First-principles data

PBE+D3 gives dipotassium disilicate (K2Si2O5) in #88 ((110) biaxial strain, ε = +2%) a me* of 0.51 m_e.

GLLB-SC gives Hg5CdTe6 in #5 a me* of 0.29 m_e.

DFT-PBE predicts that ScBN2 in #156 (pressurized to 5 GPa) (remark: doubtful) has a me* of 0.98 m_e.

revTPSS gives ordered Ge0.5Si0.5O2 in #82 ((110) biaxial strain, ε = +1.2%) a me* of 0.55 m_e.

PBE+D3(BJ) gives ordered MoSe1.75S0.25 in #8 (remark: doubtful) a me* of 0.54 m_e.

rev-vdW-DF2 predicts that BNbO4 in Cmmm has a me* of 0.77 m_e.

PW91 predicts that HfAl2CaO6 in #44 has a me* of 1.15 m_e.

GLLB-SC predicts that a sheet of GeSb2Se2Te2 (+3.6% biaxial strain in its plane) has a me* of 0.13 m_e.

DFT-r2SCAN gives rubidium hydride (RbH) in #225 (same cell size and shape as KH) a me* of 0.46 m_e.

DFT (LDA) predicts that PbSi7C8 in #6 has a me* of 0.27 m_e.

DFT-PBEsol predicts that Au4LaKO8 in #82 (remark: doubtful) has a me* of 1.34 m_e.

DFT-PBE predicts that Ti2N2O in #36 (uniaxial [100] strain of +0.5%) (remark: doubtful: the k-points may have missed a band edge, or a crossing of bands) has a me* of 0.96 m_e.

DFT-PBE predicts that Al3ScO6 in #8 (remark: doubtful) has a me* of 1.67 m_e.

DFT (LDA) gives Al4CaMgO8 in #216 a me* of 0.37 m_e.

AM05 gives AlGa2N3 in #8 a me* of 0.22 m_e.

optB86b-vdW predicts that Li9P2N in #166 has a me* of 0.38 m_e.

DFT (LDA) predicts that a sheet of HfZrSe4 (+1% uniaxial strain along a shortest lattice vector) (remark: doubtful: the gap is so narrow that the bands may be inverted) has a me* of 0.28 m_e.

DFT (LDA) predicts that CSi9 in #82 has a me* of 0.25 m_e.

DFT-PBEsol predicts that a freestanding sheet of InYS2Cl2 has a me* of 0.59 m_e.

AM05 predicts that GaInAl2O6 in #146 has a me* of 0.29 m_e.

DFT-PBE predicts that AlYN2 in #123 has a me* of 0.09 m_e.

DFT-PBE gives ScYLa2O6 in #156 a me* of 1.31 m_e.

DFT (LDA) gives zinc silicon nitride (ZnSiN2) in #156 a me* of 0.28 m_e.

DFT-r2SCAN gives Al3YO6 in #12 ((001) biaxial strain, ε = -3.6%) a me* of 0.47 m_e.

mBJ predicts that cubic lead(II) titanate (remark: doubtful) has a me* of 0.87 m_e.

PBE+D3 predicts that In2GaAlO6 in P-6m2 (-1.5% biaxial strain in the (0001) plane) has a me* of 0.24 m_e.

DFT-PBEsol predicts that KCsGe2Br6 in #6 has a me* of 0.53 m_e.

r2SCAN+D3(BJ) predicts that Mo4S3Se4Te in Cm (+0.8% uniaxial strain along [010]) has a me* of 0.67 m_e.

DFT-PBEsol gives Sn2GeSiO8 in #65 a me* of 0.20 m_e.

rev-vdW-DF2 gives ordered Hf0.25Zr0.75O2 in #115 ((001) biaxial strain, ε = +1.6%) a me* of 0.83 m_e.

PBE+D3(BJ) predicts that ordered CdS0.5Se0.5 in #156 (+2.25% (11-20) biaxial strain, out-of-plane dimension fixed) has a me* of 0.09 m_e.

DFT-PBEsol gives chromous oxide (CrO) in #131 ((001) biaxial strain, ε = -0.8%) a me* of 0.57 m_e.